DFT results

With PET-OMat-S (machine-learned potential), we obtain for Al$_{2}$InNAs$_{2}$ (#44) (-2.25% biaxial strain in the (100) plane) (remark: without LO-TO splitting) a highest Γ-point phonon frequency of 732 cm-1.
Calculations on AgK$_{5}$O$_{2}$Po (#123) with r2SCAN meta-GGA (remark: without LO-TO splitting) yield a highest Γ-point phonon frequency of 527 cm-1.